Computed values

formula; symmetry; theory; result
CrMg2I6; No. 12; r2SCAN+U+rVV10; "absolute value of the nuclear quadrupole coupling constant of chromium 21.7 MHz; highest nuclear quadrupole resonance frequency of chromium 10.9 MHz"
Zn2CaCs2S4; No. 12; r2SCAN+rVV10; "absolute value of the nuclear quadrupole coupling constant of calcium 3.60 MHz; highest nuclear quadrupole resonance frequency of calcium 0.770 MHz; electric field gradient V_zz at Zn -4.19 ×10²¹ V/m²; EFG asymmetry parameter η at the Zn site 0.50; absolute value of the nuclear quadrupole coupling constant of zinc 12.4 MHz; highest nuclear quadrupole resonance frequency of zinc 3.55 MHz"
GaMgLa2N; No. 123; r2SCAN; "absolute value of the nuclear quadrupole coupling constant of magnesium 16.5 MHz; highest nuclear quadrupole resonance frequency of magnesium 4.96 MHz; electric field gradient V_zz at Ga -0.98 ×10²¹ V/m²; EFG asymmetry parameter η at the Ga site 0.00; absolute value of the nuclear quadrupole coupling constant of gallium 4.04 MHz; highest nuclear quadrupole resonance frequency of gallium 2.02 MHz"
SrCsI3; No. 63; r2SCAN+rVV10; "absolute value of the nuclear quadrupole coupling constant of strontium 8.44 MHz; highest nuclear quadrupole resonance frequency of strontium 1.41 MHz"
Ga2CaBa2P4; No. 12; r2SCAN+rVV10; "absolute value of the nuclear quadrupole coupling constant of calcium 4.21 MHz; highest nuclear quadrupole resonance frequency of calcium 0.903 MHz; electric field gradient V_zz at Ga -5.60 ×10²¹ V/m²; EFG asymmetry parameter η at the Ga site 0.53; absolute value of the nuclear quadrupole coupling constant of gallium 23.2 MHz; highest nuclear quadrupole resonance frequency of gallium 12.1 MHz"
ClO2SbF6; No. 13; r2SCAN+rVV10; "absolute value of the nuclear quadrupole coupling constant of chlorine 38.1 MHz; highest nuclear quadrupole resonance frequency of chlorine 19.2 MHz; electric field gradient V_zz at O -16.1 ×10²¹ V/m²; EFG asymmetry parameter η at the O site 0.26; absolute value of the nuclear quadrupole coupling constant of oxygen 9.96 MHz; highest nuclear quadrupole resonance frequency of oxygen 2.95 MHz"
MgHf2Ti3N6; C2/m; r2SCAN; "absolute value of the nuclear quadrupole coupling constant of hafnium 80.9 MHz; highest nuclear quadrupole resonance frequency of hafnium 16.6 MHz"
NpLi2Na2O4; No. 12; r2SCAN+U; "absolute value of the nuclear quadrupole coupling constant of lithium 0.159 MHz; highest nuclear quadrupole resonance frequency of lithium 0.085 MHz"
Os2Ca2Ge2C; No. 12; r2SCAN; "absolute value of the nuclear quadrupole coupling constant of germanium 48.1 MHz; highest nuclear quadrupole resonance frequency of germanium 7.77 MHz; electric field gradient V_zz at C -4.27 ×10²¹ V/m²; EFG asymmetry parameter η at the C site 0.35"
BaLiKF4; No. 63; r2SCAN; "absolute value of the nuclear quadrupole coupling constant of lithium 0.147 MHz; highest nuclear quadrupole resonance frequency of lithium 0.073 MHz; electric field gradient V_zz at Ba -6.97 ×10²¹ V/m²; EFG asymmetry parameter η at the Ba site 0.18; absolute value of the nuclear quadrupole coupling constant of barium 39.8 MHz; highest nuclear quadrupole resonance frequency of barium 20.0 MHz"
ZnAsF5; C2/c; r2SCAN; "absolute value of the nuclear quadrupole coupling constant of arsenic 172 MHz; highest nuclear quadrupole resonance frequency of arsenic 86.5 MHz"
ZnRuNi2; No. 123; r2SCAN; "absolute value of the nuclear quadrupole coupling constant of ruthenium 7.59 MHz; highest nuclear quadrupole resonance frequency of ruthenium 2.28 MHz; electric field gradient V_zz at Zn -2.15 ×10²¹ V/m²; EFG asymmetry parameter η at the Zn site 0.00; absolute value of the nuclear quadrupole coupling constant of zinc 6.34 MHz; highest nuclear quadrupole resonance frequency of zinc 1.90 MHz"